DFT results

Crystal & Space group & System & Theory & Remark & Result \\
\hline
C$_5$Ti$_3$V$_2$ & C2/m, #12 & - & rMS-RPBEl & - & density of states within about 0.4 eV of the Fermi energy 0.336 states/eV per atom \\
Pb$_3$Y & Pm$\bar{3}$m, #221 & - & DFT-r2SCAN & doubtful & density of states within about 0.4 eV of the Fermi energy 0.488 states/eV per atom \\
Ba$_4$CuPdZn$_2$ & P$\bar{6}$m2, #187 & Mg$_{\mathrm{Zn}}$ defect (next to 3 Pd), 1-in-8 replacement & DFT-HSE06 & - & density of states within about 0.4 eV of the Fermi energy 0.736 states/eV per atom \\
SrMg6Al2 & P4/mmm & neutral Mg vacancy (site 1 of 3), 72-atom cell & WC & - & density of states within about 0.4 eV of the Fermi energy 0.456 states/eV per atom \\
Fe$_9$TiVW & R3m, #160 & - & MS-B86bl & doubtful & density of states within about 0.4 eV of the Fermi energy 1.051 states/eV per atom; degree of spin polarisation around E$_F$ -36.19 %; largest local magnetic moment (spin contribution) 1.352 μ_B \\
AgAl$_3$Cu$_4$ & Pmma, #51 & neutral Ag$_{\mathrm{Al}}$ defect (site 1 of 3), 32 atoms/cell & DFT-PBEsol & - & density of states within about 0.4 eV of the Fermi energy 0.249 states/eV per atom \\
AgAuHf & P4/nmm, #129 & - & optB88-vdW & - & density of states within about 0.4 eV of the Fermi energy 0.404 states/eV per atom \\
Co$_8$NbTa$_2$W & P3m1, #156 & neutral V$_{\mathrm{Co}}$ defect (site 1 of 4), 36 atoms/cell & DFT-HSE06 & doubtful: the cells may be in different spin or electronic states, so their differences needn't come from the stated change & density of states within about 0.4 eV of the Fermi energy 0.505 states/eV per atom; degree of spin polarisation around E$_F$ 1.00 %; total magnetic moment per cell 50.45 μ_B; largest local magnetic moment (spin contribution) 2.168 μ_B \\
ordered Hf$_{0.5}$Ti$_{0.5}$TaGe & I4mm, #107 & - & SOGGA & - & density of states within about 0.4 eV of the Fermi energy 0.541 states/eV per atom \\
Ge$_3$SiSn$_3$ & Cm, #8 & N$_{\mathrm{Ge}}$ defect (site 3 of 6), 16.7% N doping & HSE12+SOC & - & density of states within about 0.4 eV of the Fermi energy 0.107 states/eV per atom \\
As$_3$Ba$_2$Ta & Cmcm, #63 & neutral Cu$_{\mathrm{i}}$ defect, 24 atoms/cell & DFT-PBEsol & - & density of states within about 0.4 eV of the Fermi energy 0.262 states/eV per atom \\
TiN (titanium nitride) & - & Pd$_{\mathrm{Ti}}$ defect, 12.5% Pd doping & LAK & - & density of states within about 0.4 eV of the Fermi energy 0.520 states/eV per atom \\
beta-MnNi & - & Zn$_{\mathrm{Mn}}$ defect, 25% Zn doping & rMS-RPBEl & - & density of states within about 0.4 eV of the Fermi energy 0.451 states/eV per atom; degree of spin polarisation around E$_F$ -19.29 %; total magnetic moment per cell 14.44 μ_B; largest local magnetic moment (spin contribution) 3.732 μ_B \\
alpha-diplatinum silicide & - & Sb$_{\mathrm{Pt}}$ defect, 1-in-16 replacement & r²SCAN+SOC & - & density of states within about 0.4 eV of the Fermi energy 0.364 states/eV per atom \\
Fe$_5$MnNi$_3$Pd & P4mm, #99 & Mo$_{\mathrm{Fe}}$ defect (site 2 of 5), 20% Mo doping & DFT (LDA) & - & density of states within about 0.4 eV of the Fermi energy 1.230 states/eV per atom; degree of spin polarisation around E$_F$ -17.38 %; total magnetic moment per cell 14.54 μ_B; largest local magnetic moment (spin contribution) 2.676 μ_B \\
Ge2Si3C2 & Cm & neutral C-on-Ge antisite (site 1 of 4), 42-atom cell & GFN1-xTB (tight binding) & - & density of states within about 0.4 eV of the Fermi energy 0.135 states/eV per atom \\
Pd$_5$SnY & P4/mmm, #123 & - & DFT-r2SCAN & - & density of states within about 0.4 eV of the Fermi energy 0.195 states/eV per atom \\
Co$_3$Ni$_3$Pd$_2$ & P3m1, #156 & Fe$_{\mathrm{Ni}}$ defect (site 2 of 3), 8.33% Fe doping & MGGAC & - & density of states within about 0.4 eV of the Fermi energy 0.845 states/eV per atom; degree of spin polarisation around E$_F$ -66.36 %; total magnetic moment per cell 36.77 μ_B; largest local magnetic moment (spin contribution) 3.199 μ_B \\
InMnTi$_2$ & P4/mmm, #123 & Hg$_{\mathrm{In}}$ defect, 1-in-8 replacement & DFT-r2SCAN & - & density of states within about 0.4 eV of the Fermi energy 0.540 states/eV per atom \\
CV$_3$ & Pmmn, #59 & - & GAM & - & density of states within about 0.4 eV of the Fermi energy 0.651 states/eV per atom \\
Co13Pd & Cm & - & HSEsol & doubtful: the run may have ended in a false, metastable or unconverged electronic or spin state & density of states within about 0.4 eV of the Fermi energy 0.348 states/eV per atom; degree of spin polarisation around E$_F$ -48.79 %; largest local magnetic moment (spin contribution) 2.140 μ_B \\
Zr5BN4 & I4/m & Ta substituting for Zr (next to 1 B and 5 N), 1 in 15 & DFT (LDA) & - & density of states within about 0.4 eV of the Fermi energy 0.301 states/eV per atom \\
BaLaSi$_2$Zn$_2$ & P$\bar{3}$m1, #164 & Rb$_{\mathrm{Ba}}$ defect, 25% Rb doping & DFT-r2SCAN & - & density of states within about 0.4 eV of the Fermi energy 0.398 states/eV per atom \\
Cu$_3$TaZn$_2$ & P4/mmm, #123 & neutral Zn$_{\mathrm{Cu}}$ defect (14-fold site), 24 atoms/cell & r²SCAN+SOC & - & density of states within about 0.4 eV of the Fermi energy 0.368 states/eV per atom \\